First-principles data

CoNiAl2 in P2_1, #4 was studied in revTPSS, where its density of states within about 0.2 eV of the Fermi level equals 0.757 states/eV per atom.